{"formula": "amorphous oxide with a metal composition of In:Ga:Zn = 2:1:2", "case": "Zn atom (bonded to 4 O; 2.72 Å from the defect) at interstitial H (charge -1; as a hydroxyl; nearest metals In at 2.6 Å, In at 2.6 Å, Zn at 2.7 Å, Zn at 2.8 Å and Zn at 3.0 Å)", "xc": "LAK on r²SCAN geometries", "remark": "such values missed their lab check; a learned potential made the glass; it may ionize in a larger cell; metals trap two of the electrons, and in HSE06 such forms are almost never as stable as charge +1; includes a lasting rearrangement of the glass", "quadrupole coupling C_Q of ⁶⁷Zn [MHz]": -23.8}
{"formula": "amorphous oxide with a metal composition of In:Ga:Zn = 2:1:3", "case": "Zn atom (bonded to 4 O at 1.93 to 2.00 Å), defect-free quenched configuration #2", "xc": "LAK on r²SCAN geometries", "remark": "such values missed their lab check; a learned potential made the glass", "quadrupole coupling C_Q of ⁶⁷Zn [MHz]": 24.2}
{"formula": "amorphous oxide with a metal composition of In:Ga:Zn = 1:1:2", "case": "Zn atom (bonded to 4 O; 3.08 Å from the defect) at interstitial H (charge -1; as a hydroxyl; nearest metals Zn at 2.4 Å, Zn at 2.5 Å, Zn at 2.6 Å, In at 2.8 Å and Zn at 3.1 Å)", "xc": "HSE06 on r²SCAN geometries", "remark": "such values missed their lab check; a learned potential made the glass; it may ionize in a larger cell; metals trap two of the electrons, and in HSE06 such forms are almost never as stable as charge +1", "quadrupole coupling C_Q of ⁶⁷Zn [MHz]": 14.7}
{"formula": "amorphous In-Ga-Zn oxide (In:Ga:Zn = 1:2:1)", "case": "Zn atom (bonded to 4 O; 2.54 Å from the defect) at interstitial H (charge -1; as a hydroxyl; nearest metals Zn at 2.5 Å, Zn at 2.5 Å, Zn at 2.5 Å, Ga at 3.2 Å and Ga at 3.2 Å)", "xc": "HSE06 on r²SCAN geometries", "remark": "such values missed their lab check; a learned potential made the glass; metals trap two of the electrons, and in HSE06 such forms are almost never as stable as charge +1; includes a lasting rearrangement of the glass", "quadrupole coupling C_Q of ⁶⁷Zn [MHz]": -34.7}
{"formula": "a-InGaZnO4 (cooling rate 3 K/ps)", "case": "Zn atom (bonded to 4 O; 3.66 Å from the defect) at interstitial H (charge -1; as a hydroxyl; nearest metals Ga at 2.6 Å, Ga at 2.6 Å, Zn at 3.1 Å, Zn at 3.1 Å and Zn at 3.2 Å)", "xc": "LAK on r²SCAN geometries", "remark": "such values missed their lab check; a learned potential made the glass; metals trap two of the electrons, and in HSE06 such forms are almost never as stable as charge +1; includes a lasting rearrangement of the glass", "quadrupole coupling C_Q of ⁶⁷Zn [MHz]": 9.1}
{"formula": "amorphous oxide with a metal composition of In:Ga:Zn = 5:1:6", "case": "Zn atom (bonded to 4 O; 2.78 Å from the defect) at an O vacancy holding one H (charge -1; as H on metal; the missing O was bonded to 2 In and 2 Zn; nearest metals In at 1.6 Å, In at 1.9 Å, In at 2.5 Å, Zn at 2.5 Å and Zn at 2.8 Å)", "xc": "r²SCAN", "remark": "such values missed their lab check; a learned potential made the glass; it may ionize in a larger cell; metals trap two of the electrons, and in HSE06 such forms are almost never as stable as charge +1; includes a lasting rearrangement of the glass", "quadrupole coupling C_Q of ⁶⁷Zn [MHz]": 29.3, "field-gradient asymmetry η": 0.79}
{"formula": "amorphous oxide with a metal composition of In:Ga:Zn = 3:1:1", "case": "Zn atom (bonded to 4 O; 2.66 Å from the defect) at an O vacancy (charge +2; the missing O was bonded to 1 In and 2 Ga; nearest metals Ga at 2.0 Å, In at 2.1 Å, Ga at 2.3 Å, Zn at 2.7 Å and In at 3.4 Å)", "xc": "HSE06 on r²SCAN geometries", "remark": "such values missed their lab check; a learned potential made the glass", "quadrupole coupling C_Q of ⁶⁷Zn [MHz]": -15.7}
{"formula": "amorphous oxide with a metal composition of In:Ga:Zn = 5:1:3", "case": "Zn atom (bonded to 4 O; 2.99 Å from the defect) at an O vacancy (charge +2; the missing O was bonded to 1 Ga and 2 Zn; nearest metals Zn at 2.4 Å, Ga at 2.5 Å, Zn at 2.7 Å, Zn at 3.0 Å and Zn at 3.4 Å)", "xc": "LAK on r²SCAN geometries", "remark": "such values missed their lab check; a learned potential made the glass; includes a lasting rearrangement of the glass", "quadrupole coupling C_Q of ⁶⁷Zn [MHz]": 24.1}
{"formula": "amorphous In-Ga-Zn oxide (In:Ga:Zn = 4:2:3)", "case": "Zn atom (bonded to 4 O at 1.89 to 2.11 Å), defect-free, quenched sample 5", "xc": "r²SCAN", "remark": "such values missed their lab check; a learned potential made the glass", "quadrupole coupling C_Q of ⁶⁷Zn [MHz]": -21.1, "field-gradient asymmetry η": 0.71}
{"formula": "amorphous oxide with a metal composition of In:Ga:Zn = 2:1:1", "case": "Zn atom (bonded to 3 O; 3.89 Å from the defect) at an O vacancy (charge 0; the missing O was bonded to 1 In, 1 Ga and 1 Zn; nearest metals Ga at 1.5 Å, In at 1.9 Å, Zn at 2.5 Å, Ga at 3.4 Å and Zn at 3.5 Å)", "xc": "HSE06 on r²SCAN geometries", "remark": "such values missed their lab check; a learned potential made the glass", "quadrupole coupling C_Q of ⁶⁷Zn [MHz]": 52.2}
{"formula": "amorphous oxide with a metal composition of In:Ga:Zn = 1:3:2", "case": "Zn atom (bonded to 5 O; 3.39 Å from the defect) at an O vacancy (charge 0; the missing O was bonded to 1 In and 3 Ga; nearest metals Ga at 1.4 Å, Ga at 1.5 Å, Ga at 2.4 Å, In at 2.4 Å and Ga at 3.2 Å)", "xc": "LAK on r²SCAN geometries", "remark": "such values missed their lab check; a learned potential made the glass", "quadrupole coupling C_Q of ⁶⁷Zn [MHz]": -17.8}
{"formula": "amorphous In-Zn oxide (In:Zn = 1:3)", "case": "Zn atom (bonded to 4 O; 2.92 Å from the defect) at an O vacancy (charge +2; the missing O was bonded to 3 In and 1 Zn; nearest metals In at 2.0 Å, In at 2.2 Å, In at 2.6 Å, Zn at 2.8 Å and Zn at 2.9 Å)", "xc": "HSE06 on r²SCAN geometries", "remark": "such values missed their lab check; a learned potential made the glass; includes a lasting rearrangement of the glass; the sign means little, as η is near 1", "quadrupole coupling C_Q of ⁶⁷Zn [MHz]": 17.3}
{"formula": "amorphous oxide with a metal composition of In:Ga:Zn = 1:1:4", "case": "Zn atom (bonded to 5 O; to 4 O without the defect; 2.98 Å from the defect) at interstitial H (charge -1; as a hydroxyl; nearest metals Ga at 2.4 Å, Zn at 2.5 Å, Zn at 2.6 Å, Ga at 2.8 Å and Ga at 3.0 Å)", "xc": "HSE06 on r²SCAN geometries", "remark": "such values missed their lab check; a learned potential made the glass; it may ionize in a larger cell; metals trap two of the electrons, and in HSE06 such forms are almost never as stable as charge +1", "quadrupole coupling C_Q of ⁶⁷Zn [MHz]": -25.7}
{"formula": "amorphous oxide with a metal composition of In:Ga:Zn = 10:1:1", "case": "Zn atom (neighbours O at 2.05, 2.11, 2.12, 2.17 and 2.23 Å; H at 1.82 Å; nearest metal In at 2.89 Å; 1.82 Å from the defect) at interstitial H (charge -1; as H on metal; nearest metals Zn at 1.8 Å, In at 2.0 Å, In at 2.1 Å, Zn at 3.2 Å and In at 3.3 Å)", "xc": "HSE06 on r²SCAN geometries", "remark": "such values missed their lab check; a learned potential made the glass; usually not the lowest form at this charge", "quadrupole coupling C_Q of ⁶⁷Zn [MHz]": 9.4, "field-gradient asymmetry η": 0.35}
{"formula": "amorphous oxide with a metal composition of In:Ga:Zn = 3:1:2", "case": "Zn atom (bonded to 4 O at 1.94 to 2.08 Å), defect-free quenched configuration #1", "xc": "HSE06 on r²SCAN geometries", "remark": "such values missed their lab check; a learned potential made the glass", "quadrupole coupling C_Q of ⁶⁷Zn [MHz]": 17.9}
{"formula": "amorphous indium-zinc oxide (1:5 In:Zn)", "case": "Zn atom (bonded to 4 O at 1.93 to 2.05 Å) (the highest in coupling of 3 such), defect-free quenched configuration #2", "xc": "r²SCAN with semicore states", "remark": "such values missed their lab check; a learned potential made the glass; the sign means little, as η is near 1", "quadrupole coupling C_Q of ⁶⁷Zn [MHz]": 26.6}
{"formula": "amorphous oxide with a metal composition of In:Ga:Zn = 2:3:1", "case": "Zn atom (bonded to 4 O; 3.66 Å from the defect) at interstitial H (charge +1; as a hydroxyl; nearest metals Ga at 2.4 Å, Ga at 2.7 Å, In at 2.7 Å, Zn at 2.8 Å and Ga at 2.9 Å)", "xc": "r²SCAN", "remark": "such values missed their lab check; a learned potential made the glass", "quadrupole coupling C_Q of ⁶⁷Zn [MHz]": 15.2, "field-gradient asymmetry η": 0.39}
{"formula": "amorphous oxide with a metal composition of In:Ga:Zn = 1:3:6", "case": "Zn atom (bonded to 4 O; 3.71 Å from the defect) at an O vacancy (charge 0; the missing O was bonded to 4 Zn; nearest metals Zn at 1.6 Å, Zn at 1.7 Å, Zn at 1.8 Å, Zn at 1.9 Å and Zn at 2.7 Å)", "xc": "LAK on r²SCAN geometries", "remark": "such values missed their lab check; a learned potential made the glass", "quadrupole coupling C_Q of ⁶⁷Zn [MHz]": 26.3}
{"formula": "amorphous indium-zinc oxide (1:2 In:Zn)", "case": "Zn atom (bonded to 5 O; to 4 O without the defect; 3.87 Å from the defect) at an O vacancy (charge 0; the missing O was bonded to 1 In and 3 Zn; nearest metals In at 1.9 Å, Zn at 2.0 Å, Zn at 2.5 Å, Zn at 2.6 Å and Zn at 3.3 Å)", "xc": "r²SCAN", "remark": "such values missed their lab check; a learned potential made the glass; the structure isn't a minimum in HSE06; includes a lasting rearrangement of the glass", "quadrupole coupling C_Q of ⁶⁷Zn [MHz]": 9.7, "field-gradient asymmetry η": 0.24}
{"formula": "amorphous gallium-zinc oxide (1:1 Ga:Zn)", "case": "Zn atom (bonded to 4 O; 3.30 Å from the defect) at interstitial H (charge -1; as H on metal; nearest metals Zn at 1.7 Å, Zn at 1.9 Å, Ga at 2.4 Å, Ga at 3.2 Å and Zn at 3.3 Å)", "xc": "LAK on r²SCAN geometries", "remark": "such values missed their lab check; a learned potential made the glass; usually not the lowest form at this charge; the sign means little, as η is near 1", "quadrupole coupling C_Q of ⁶⁷Zn [MHz]": -22.2}
{"formula": "amorphous gallium-zinc oxide (1:5 Ga:Zn)", "case": "Zn atom (bonded to 5 O; 4.00 Å from the defect) at interstitial H (charge -1; as a hydroxyl; nearest metals Ga at 2.4 Å, Zn at 2.5 Å, Zn at 2.5 Å, Zn at 2.6 Å and Zn at 3.0 Å)", "xc": "LAK on r²SCAN geometries", "remark": "such values missed their lab check; a learned potential made the glass; it may ionize in a larger cell; metals trap two of the electrons, and in HSE06 such forms are almost never as stable as charge +1; includes a lasting rearrangement of the glass", "quadrupole coupling C_Q of ⁶⁷Zn [MHz]": 18.2}
{"formula": "amorphous oxide with a metal composition of In:Ga:Zn = 2:2:1", "case": "Zn atom (bonded to 5 O at 1.96 to 2.23 Å), defect-free quenched configuration #2", "xc": "HSE06 on r²SCAN geometries", "remark": "such values missed their lab check; a learned potential made the glass", "quadrupole coupling C_Q of ⁶⁷Zn [MHz]": 10.8}
{"formula": "amorphous gallium-zinc oxide (2:1 Ga:Zn)", "case": "Zn atom (bonded to 4 O; 2.60 Å from the defect) at interstitial H (charge +1; as a hydroxyl; nearest metals Zn at 2.3 Å, Ga at 2.4 Å, Zn at 2.6 Å, Zn at 2.8 Å and Ga at 3.1 Å)", "xc": "LAK on r²SCAN geometries", "remark": "such values missed their lab check; a learned potential made the glass; the sign means little, as η is near 1", "quadrupole coupling C_Q of ⁶⁷Zn [MHz]": 16.0}
{"formula": "amorphous In-Ga-Zn oxide (In:Ga:Zn = 4:1:1)", "case": "Zn atom (bonded to 4 O; 3.06 Å from the defect) at interstitial H (charge -1; as a hydroxyl; nearest metals In at 2.4 Å, Zn at 2.6 Å, In at 2.8 Å, In at 2.8 Å and In at 3.1 Å)", "xc": "HSE06 on r²SCAN geometries", "remark": "such values missed their lab check; a learned potential made the glass; metals trap two of the electrons, and in HSE06 such forms are almost never as stable as charge +1; includes a lasting rearrangement of the glass", "quadrupole coupling C_Q of ⁶⁷Zn [MHz]": 46.5}